Q: What does BEEF-vdW give for Ba₂Ca₂GaSn (P1̄)?
A: The density of states within about 0.4 eV of the Fermi level is 0.810 states/eV per atom and the energy of mixing from BaCaGa and BaCaSn in the C2/m structure is -7.178 meV/atom.

Q: What does DFT-PBEsol give for Ti4VCo (P4/mmm)?
A: The density of states within about 0.4 eV of the Fermi level is 1.580 states/eV per atom and the highest zone-centre vibration of the computed cell is 284.7 cm⁻¹.